{"formula": "RuPd2NiGe2 (100) surface", "sg": "#137", "case": "thickness t = 5.5 Å", "xc": "PET-OMat-S (machine-learned potential)", "specific surface energy [J m⁻²]": 1.44}
{"formula": "KCl2 (010) surface", "sg": "#12", "case": "thickness t = 4.3 Å", "xc": "TPSS", "remark": "doubtful: it includes the strain energy of another functional's geometry", "specific surface energy [J m⁻²]": 0.20}
{"formula": "TaCu (101) surface", "sg": "#129", "case": "thickness t = 10.4 Å", "xc": "vdW-DF3-opt1", "remark": "doubtful: it includes the strain energy of another functional's geometry", "specific surface energy [J m⁻²]": 2.55}
{"formula": "Nb3V4Sn2 (11-20) surface", "sg": "#164", "case": "thickness t = 4.5 Å", "xc": "hybrid DFT (HSE06)", "remark": "doubtful: it includes the strain energy of another functional's geometry", "specific surface energy [J m⁻²]": 1.92}
{"formula": "Al2BP2As (100) surface", "sg": "#119", "case": "thickness t = 3.6 Å", "xc": "DFT-PBEsol", "specific surface energy [J m⁻²]": 0.68}
{"formula": "Cr5Al", "sg": "P4/mmm", "case": "(101) surface, 5.5 Å film", "xc": "PET-OMat-S (machine-learned potential)", "specific surface energy [J m⁻²]": 2.84}
{"formula": "Ti2VSn", "sg": "P4/mmm", "case": "(110) surface, 9.3 Å film", "xc": "HSE03", "remark": "doubtful: it includes the strain energy of another functional's geometry", "specific surface energy [J m⁻²]": 1.78}
{"formula": "YPtAl (010) surface", "sg": "#62", "case": "thickness t = 6.6 Å", "xc": "DFT (r2SCAN)", "specific surface energy [J m⁻²]": 1.59}
{"formula": "LaNiCu2 (110) surface", "sg": "#2", "case": "thickness t = 12.1 Å", "xc": "hybrid DFT (HSE06)", "remark": "doubtful: it includes the strain energy of another functional's geometry", "specific surface energy [J m⁻²]": 1.05}
{"formula": "Ba2AuCu (010) surface", "sg": "#38", "case": "thickness t = 9.1 Å", "xc": "AM05", "remark": "doubtful: it includes the strain energy of another functional's geometry", "specific surface energy [J m⁻²]": 0.80}
{"formula": "Zr3Al2O (001) surface", "sg": "#213", "case": "thickness t = 5.5 Å", "xc": "optPBE-vdW", "remark": "doubtful: it includes the strain energy of another functional's geometry", "specific surface energy [J m⁻²]": 1.87}
{"formula": "Ti3TaIn2 (11-20) surface", "sg": "#164", "case": "thickness t = 9.3 Å", "xc": "r2SCAN+SOC", "specific surface energy [J m⁻²]": 1.82}
{"formula": "CePdAl3 (100) surface", "sg": "#107", "case": "thickness t = 10.6 Å", "xc": "r2SCAN+D3(BJ)", "specific surface energy [J m⁻²]": 1.73}
{"formula": "CaPtSi (001) surface", "sg": "#198", "case": "thickness t = 9.5 Å", "xc": "DFT-PBEsol", "specific surface energy [J m⁻²]": 1.40}
{"formula": "HgIn4As4Se (11-20) surface", "sg": "#160", "case": "thickness t = 4.3 Å", "xc": "DFT (r2SCAN)", "specific surface energy [J m⁻²]": 0.37}
{"formula": "Co5Pd", "sg": "P4/mmm", "case": "(110) surface, 3.6 Å film", "xc": "DFT-PBEsol", "specific surface energy [J m⁻²]": 2.52}
{"formula": "ordered In0.8Al0.2P0.4As0.6 (010) surface", "sg": "#8", "case": "thickness t = 6.3 Å", "xc": "hybrid DFT (HSE06)", "specific surface energy [J m⁻²]": 0.68}
{"formula": "Mg3ZnAl (001) surface", "sg": "#12", "case": "thickness t = 8.3 Å", "xc": "hybrid DFT (HSE06)", "remark": "doubtful: it includes the strain energy of another functional's geometry", "specific surface energy [J m⁻²]": 0.81}
{"formula": "V2AgO6 (100) surface", "sg": "#2", "case": "thickness t = 3.5 Å", "xc": "DFT-PBEsol", "specific surface energy [J m⁻²]": 0.28}
{"formula": "CoNi (010) surface", "sg": "#62", "case": "thickness t = 7.9 Å", "xc": "DFT (r2SCAN)", "specific surface energy [J m⁻²]": 2.28}
{"formula": "CsPbAs (010) surface", "sg": "#160", "case": "thickness t = 6.5 Å", "xc": "r2SCAN+rVV10", "specific surface energy [J m⁻²]": 0.40}
{"formula": "NbV4Mn5 (101) surface", "sg": "#123", "case": "thickness t = 8.5 Å", "xc": "HSEsol", "remark": "doubtful: it includes the strain energy of another functional's geometry", "specific surface energy [J m⁻²]": 3.99}
{"formula": "Mn2CoSn (110) surface", "sg": "#216", "case": "thickness t = 4.2 Å", "xc": "SevenNet-l3i5 (machine-learned potential)", "specific surface energy [J m⁻²]": 0.97}
{"formula": "TaMo5 (10-10) surface", "sg": "#164", "case": "thickness t = 11.6 Å", "xc": "EAM (force field)", "specific surface energy [J m⁻²]": 2.49}
{"formula": "Sr2CaAg3 (10-10) surface", "sg": "#164", "case": "thickness t = 4.6 Å", "xc": "DFT (LDA)", "remark": "doubtful: it includes the strain energy of another functional's geometry", "specific surface energy [J m⁻²]": 0.86}
{"formula": "BaPtAl2 (001) surface", "sg": "#63", "case": "thickness t = 3.7 Å", "xc": "PET-OMAD-S (machine-learned potential)", "specific surface energy [J m⁻²]": 1.06}
{"formula": "VCu2 (110) surface", "sg": "#139", "case": "thickness t = 8.8 Å", "xc": "HISS", "remark": "doubtful: it includes the strain energy of another functional's geometry", "specific surface energy [J m⁻²]": 1.93}
{"formula": "CaNbBi2O8", "sg": "Cmmm", "case": "(100) surface, 10.4 Å film", "xc": "DFT (r2SCAN)", "specific surface energy [J m⁻²]": 0.69}
{"formula": "NbRuNiAl (110) surface", "sg": "#216", "case": "thickness t = 10.7 Å", "xc": "DFT (r2SCAN)", "specific surface energy [J m⁻²]": 2.03}
{"formula": "ordered Cs0.2Rb0.8Br (110) surface", "sg": "#139", "case": "thickness t = 13.9 Å", "xc": "r2SCAN+SOC", "remark": "doubtful: it includes the strain energy of another functional's geometry", "specific surface energy [J m⁻²]": 0.11}
{"formula": "SrZn2Al5 (010) surface", "sg": "#71", "case": "thickness t = 18.3 Å", "xc": "MS-B86bl", "remark": "doubtful: it includes the strain energy of another functional's geometry", "specific surface energy [J m⁻²]": 0.81}
{"formula": "Ti3In2Se6", "sg": "C2/m", "case": "(010) surface, 5.3 Å film", "xc": "DFT-PBEsol", "specific surface energy [J m⁻²]": 0.69}